* a-In–Ga–Zn–O with cation ratio In:Ga:Zn = 1:3:6, Zn atom (bonded to 4 O at 1.88 to 2.04 Å), no defects, quench #5: r2SCAN with semicore states (remark: such values missed their lab check; a learned potential made the glass) zinc-67 quadrupolar coupling C_Q -21.5 MHz
* ligand-exchange reaction SiH₂(CH₂CH₃)(N(CH₃)₂) + Zn(C₂H₅)₂ → SiH(CH₂CH₃)₂(N(CH₃)₂) + ZnH(C₂H₅) in the gas phase: CCSD(T)//ωB97X-D3(BJ) (remark: not checked against measurements) reaction enthalpy ΔHr (298 K) -20.8 kJ mol⁻¹
* SiO₂(101) (α-cristobalite, 4.9 single silanols/nm²), reaction O-SnI3* + H2O → O-SnI2(OH)* + HI (co-reactant's ligand exchange; following O-H* + SnI4 → O-SnI3* + HI; the grafted Sn is bonded to one O of the surface), cell area 1.63 nm²: HSE06-D3(BJ)//r2SCAN+rVV10 (remark: r2SCAN+rVV10 missed its lab check on barriers; the saddle may be that of another motion) E_act (adsorbed reactants → TS) 1.15 eV, energy of the activated complex with the isolated reactants taken as zero 0.40 eV, barrier for the reverse step from an intermediate 0.29 eV, overall barrier for reaction and desorption, taken as the largest uphill energy difference from any earlier to any later state 1.58 eV
* gas-phase dissociative ionization e⁻ + Nb(SiMe3)F4 → NbF4⁺ + SiMe3 + 2 e⁻: PBE0-D3(BJ)//ωB97X-D3(BJ) (remark: not checked against measurements) 0 K thermochemical threshold energy 10.14 eV
* amorphous Ta₂O₅ bearing 4.7 OH groups per square nanometer, Zr atom (in C7H12NOZr; bonded to O, N and 5 C, and to O of the surface) of the adsorbed product of the step O-Zr(C5H5)(NMe2)2* + H2O → O-Zr(C5H5)(NMe2)(OH)* + HNMe2 (earlier: ZrCp(NMe2)3 binds at O-H and loses NMe2 as HNMe2), at a coverage of 0.79/nm²: r2SCAN on r2SCAN+rVV10 geometries (remark: one small patch, and a learned potential made the glass; the surface is metastable, as it has a lower form; the product may have lower forms) Q_Bader of Zr (ground state) 2.40 e, Bader charge of Zr with the core hole (hole charge included) 2.34 e, core-hole-induced increase in the adsorbate's Bader electron count (overestimates CT) 0.26
* (110) surface of ZnF₂, ligand transfer F* + SiBr4 → Br* + SiFBr3, which hands Br to a top Zn atom (originally bonded to 5 F), 1.65 nm² supercell: RPBE//r2SCAN+rVV10 (remark: r2SCAN+rVV10 missed its lab check on barriers) E(TS) − E(adsorbed state) 0.69 eV, relative energy of the transition state, with the separated reactants as zero 1.05 eV, reverse activation energy from the adsorbed products 0.87 eV
* reaction Rh(acac)(cod)* → Rh(acac)* + cod* on Rh(111) precovered with 5.1 H per nm², 1.57 nm² cell, acac: acetylacetonate, cod: 1,5-cyclooctadiene: RPBE//rev-vdW-DF2 (remark: only an estimate, as no saddle converged; the reactant is unbound in this method, so this means little) activation energy (Ea) relative to the adsorbed reactant state 1.59 eV
* breaking of the Si-O bond in a cluster model of SiO₂, SiF₃-OSi(OH)₃, on reaction with F⁻ in the aqueous phase, plus 2 explicit H2O, etchant conc. 1 M, proceeding associatively: DLPNO-CCSD(T)/CBS//B3LYP-D4 plus ωB97M-V/SMD solvation (remark: this method missed its lab check) Gibbs free energy barrier at 25 °C (largest rise from the reactants or any preceding minimum) 59.6 kJ mol⁻¹, common logarithm of the transition-state theory (TST) rate per bond per second in 1 molar etchant at 25 °C 2.3
* In-vacancy defect near the interface of pseudomorphically strained In₀.₅Ga₀.₅As on InP(001), d = 5.1 Å from interface 1 into In₀.₅Ga₀.₅As, NN: 4 As: r2SCAN (remark: one site in one model; one charge is only metastable; the defect moves or rebonds away from this site; the same calculation in HSE06 missed its lab check) 0/-1 trap level above the In₀.₅Ga₀.₅As valence band edge -0.03 eV
* amorphous In-Ga-Zn oxide (In:Ga:Zn = 2:1:3), O atom (bonded to 1 Ga and 2 Zn; to 1 Ga and 3 Zn without the defect; 1.62 Å from the defect) at interstitial H (charge -1; as a hydroxyl; nearest metals Zn at 2.4 Å, Ga at 2.5 Å, Ga at 2.5 Å, Ga at 2.6 Å and Zn at 3.3 Å): LAK on r2SCAN geometries (remark: such values missed their lab check; a learned potential made the glass; metals trap two of the electrons, and in HSE06 such forms are almost never as stable as charge +1; includes a lasting rearrangement of the glass) C_Q(¹⁷O) -3.59 MHz
* one excess Ni atom in hydrogenated a-Si with 10% H, EF at midgap: HSE06 on r2SCAN geometries (remark: not checked against measurements; a learned potential made the glass) q of the most stable charge state 0.00 e
* H diffusion along the (112̄1)[11̄00] symmetric tilt grain boundary in hcp Ti: RPBE (remark: the same calculation in r2SCAN missed its lab check) diffusion activation energy along [11̄00], including any defect formation 0.31 eV, diffusion activation energy along [112̄6̄], including any defect formation 0.31 eV, minimum activation energy over directions, referenced to bulk diffusion -0.15 eV, lowest grain-boundary diffusion activation energy relative to bulk, including the segregation energy 0.35 eV
* cubic yttrium oxide (space group Ia3̄, no. 206), nitrogen–nitrogen complex (N_O–N_O), charge +2, spin 1, about C2 symmetry, nucleus: O with 4 Y at 2.28 to 2.32 Å, 2.92 Å from the atom with the most spin, mean of 2 alike: PBEsol on HSE06 geometries ¹⁷O isotropic hyperfine coupling constant -1.82 MHz, ¹⁷O anisotropic HFCC A_aniso (A∥ = A_iso + 2A_aniso) -1.66 MHz, ¹⁷O quadrupole coupling constant -0.83 MHz, site spin magnetisation (Voronoi-cell integration) 0.021 electrons
* sodium- and indium-codoped wurtzite ZnO, with 16.7% and 16.7% of cation sites occupied, respectively, fully relaxed, single Zn₃₂Na₈In₈O₄₈ SQS: HSE06 (remark: this method missed its lab check) computed energy band gap (counting any defect levels) 1.5 eV
* RhSi (rhodium silicide) (space group Pnma, no. 62), S bound to the Rh vacancy, S coordination: 4 Si + 1 Rh, vacancy E_f included, S ref.: H₂S with H₂ evolved, Rh ref.: pure element: r2SCAN (remark: not checked against measurements) solution energy without ZPE correction 3.43 eV, ZPE-corrected solution energy 3.35 eV
* boron- and gadolinium-codoped wurtzite AlN, with 8.33% and 8.33% of cation sites occupied, respectively, zero stress, one Al₄₀B₄Gd₄N₄₈ SQS supercell, coherent switching path through the planar layered-hexagonal structure: r2SCAN (remark: not checked against measurements) polarization switching barrier 295.7 meV per formula unit, ΔE(reversed − initial), same dopant site occupancy -6.6 meV per formula unit